Calculated properties

an O vacancy with added N near the interface of amorphous SiO2 on amorphous InGaZnO4, 3.1 Å into the amorphous InGaZnO4 from interface 2 by HISS (remark: one site in one model; a lower structure may be missing; the passivant doesn't stay bonded at the defect; includes a wider rearrangement of the stack; an unsure charge correction; its depth differs with its charge; not checked against measurements) => binding energy of N relative to a free N atom (positive if bound), Fermi level at the VBM of amorphous InGaZnO4 10.04 eV, Eb(N) at EF = midgap of a-InGaZnO4 (vs. free N atom, Eb > 0 means bound) 4.72 eV